Computed values

An O atom (bonded to 2 Ga and 2 Zn; 3.83 Å from the defect) at an O vacancy holding one H (charge +1; as H on metal; the missing O was bonded to 2 In and 2 Zn; nearest metals In at 2.0 Å, Zn at 2.2 Å, In at 2.2 Å, Zn at 2.3 Å and Ga at 3.4 Å) in amorphous InGaZnO4 with a low mass density of 5.24 g cm⁻³ was studied in HSE06 on r2SCAN geometries (remark: such values missed their lab check; a learned potential made the glass; the sign means little, as η is near 1), where its C_Q(¹⁷O) equals 3.18 MHz.